DFT results

Crystal & Symmetry & Case & Method & Remark & Result & observed \\
\hline
TiV2RuN4 & P-3m1 & - & DFT (PBEsol) & - & density of states within about 0.2 eV of the Fermi level 0.452 states/eV per atom; shear modulus (Hill average) 203.6 GPa; Young's modulus (Hill average) 508.1 GPa; elastic constant C11 566.4 GPa; elastic constant C12 178.4 GPa; elastic constant C13 191.4 GPa & - \\
tetragonal TiAgAl2 & P4mm & - & DFT (PBEsol) & - & bulk modulus 108 GPa & - \\
Mo3WO12 & P1 & - & HSE06 hybrid DFT & - & transverse speed of sound in a polycrystal 2.409 km/s; elastic Debye temperature 332.1 K & - \\
tetragonal LaCuP2 & I-4m2 & at the lattice parameters of YCuP2 & DFT (PBEsol) & - & mean distance to the nearest neighbour 2.421 Å; mean distance from the La site to its 12 nearest neighbours 2.960 Å & - \\
tetragonal SnGeN2 & I-42d & at the lattice parameters of ZnGeN2 & r2SCAN meta-GGA & without LO-TO splitting & highest zone-center phonon 985 cm-1 & - \\
NbRu5 & P-62m & - & r2SCAN meta-GGA & - & resistivity from phonons at 300 K (in the basal plane) 33.59 μΩ cm; resistivity from phonons at 300 K (along c) 22.58 μΩ cm; electron-phonon coupling constant λ 0.697; electrons' mean free path at 300 K 3.055 nm & - \\
NiAgTe & P4/nmm & - & DFT-LDA & - & density of states within about 0.2 eV of the Fermi level 0.487 states/eV per atom & - \\
tetragonal LaPtP & I4_1md & - & HSE06 hybrid DFT & - & formation energy -1.59 eV/atom & - \\
tetragonal Cr2Mn3Al & P4/mmm & +3% isotropic strain within the (001) plane & HSE06 hybrid DFT & - & volume 11.6 Å³/atom & - \\
orthorhombic LaBiAl2O6 & Imm2 & - & HSE06 hybrid DFT & - & formation energy -2.76 eV/atom & - \\
orthorhombic IrPtAl2 & Pmmm & - & DFT (PBEsol) & - & formation energy -0.93 eV/atom & - \\
orthorhombic Rb2CuAuO4 & Amm2 & - & PBEsol+DMFT & - & largest lasting moment of a d shell in the paramagnet 0.022 μB; largest instantaneous moment of a d shell 0.828 μB & - \\
tetragonal LiZnAs (lithium zinc arsenide) & P4/nmm & - & N12 & - & elastic Debye temperature 306.8 K & - \\
monoclinic Ti4Co7Ni & P2/m & - & optB86b-vdW & - & density of states within about 0.4 eV of the Fermi level 1.411 states/eV per atom & - \\
layered LiRhO2 & R-3m & - & r2SCAN meta-GGA & - & lattice constant a 3.042 Å; lattice constant c 14.05 Å; density 6.273 g/cm³; mean distance to the nearest neighbour 2.088 Å & a = 3.02, c = 14.3 Å (CsCl2I type) \\
monoclinic Ta4Se3S5 & Cm & - & r2SCAN+D3(BJ) & - & volume 20.4 Å³/atom & - \\
monoclinic HfZrTaN3 & C2/c & - & r2SCAN meta-GGA & - & density 11.98 g/cm³; mean distance to the nearest neighbour 2.228 Å; lattice constant a 5.517 Å; lattice constant b 9.532 Å; lattice constant c 5.504 Å; β of the conventional cell 109.3 ° & - \\
TaVW2 & Imm2 & - & MS2 & - & formation energy -0.07 eV/atom & - \\
orthorhombic Sr2ZnO3 & Immm & - & rigid-ion Morse (force field) & - & volume 15.0 Å³/atom & - \\
orthorhombic Cu2MgSiS2Te2 & Fmm2 & - & DFT (PBEsol) & - & volume 22.2 Å³/atom & - \\
rhombohedral Y2ZnNi3 & R-3m & - & PBEsol+DMFT & - & largest lasting moment of a d shell in the paramagnet 0.038 μB; largest instantaneous moment of a d shell 1.008 μB; mass enhancement of the quasiparticles 1.171 & - \\
trigonal Ti2S & P-3m1 & at the lattice parameters of Zr2S & DFT (PBEsol) & doubtful & mean Fermi velocity 1.613 10⁵ m/s; Drude plasma energy (in the basal plane) 1.525 eV & - \\
cubic PtNiSi & F-43m & - & RPA@r2SCAN & - & formation energy -0.50 eV/atom & - \\
MoPtAl2 & P4/mmm & -3% biaxial strain in the (001) plane, other dimensions held & HSEsol+SOC & - & lowest optical phonon at the zone centre (negative if imaginary) 121.0 cm⁻¹ & - \\